reaction Mo((CH3)3CN)2(CH3NCH2)(N(CH3)2)* → Mo((CH3)3CN)2(N(CH3)2)* + CH3NCH2* on Mo(321) by harmonic transition-state theory on RPBE//rev-vdW-DF2 => log10 of the forward rate constant in s⁻¹ at 200 °C 9.0, log10 of the forward rate constant in s⁻¹ at 300 °C 9.6, log10 of the forward rate constant in s⁻¹ at 400 °C 10.1, log10 k_b (s⁻¹ per site, unit coverages) at 300 °C -7.6
elementary step *RhCl(PF3)2 + *BH2 → *Rh(PF3)2 + *BH2Cl on the Rh(211) surface by harmonic transition-state theory on RPBE//rev-vdW-DF2 (remark: a bond is so stretched that an adsorbate may be little more than its pieces; the barrier may be far too high, as the path may not begin at the reactant's lowest pose; the path may not begin at the reactant's pose; only an estimate, as no saddle converged; further bonds break past the saddle) => log10 of the forward rate constant in s⁻¹ at 200 °C, per site at unit coverages 3.5, log10 of the forward rate constant in s⁻¹ at 300 °C, per site at unit coverages 5.0, log10 of the forward rate constant in s⁻¹ at 400 °C, per site at unit coverages 6.1
the reaction CH2C(O)CHCO* → CH2C(CH)O* + CO* on Ru(0001) by harmonic transition-state theory on optB88-vdW//rev-vdW-DF2 (remark: the same calculation in rev-vdW-DF2 missed its lab check on barriers) => log10 of the forward rate constant in s⁻¹ at 200 °C 4.2, log10 of the forward rate constant in s⁻¹ at 300 °C 6.0, log10 of the forward rate constant in s⁻¹ at 400 °C 7.2, log10 k_b (s⁻¹ per site, unit coverages) at 300 °C 3.0
Ir(cyclo[C(CH2)CHCHCHCH])(cod)* → Ir(cod)* + cyclo[C(CH2)CHCHCHCH]* on Ir(111), cod: 1,5-cyclooctadiene by harmonic transition-state theory on RPBE//rev-vdW-DF2 => log10 of the forward rate constant in s⁻¹ at 200 °C 9.9, log10 of the forward rate constant in s⁻¹ at 300 °C 10.6, log10 of the forward rate constant in s⁻¹ at 400 °C 11.0, log10 k_b (s⁻¹ per site, unit coverages) at 300 °C 1.9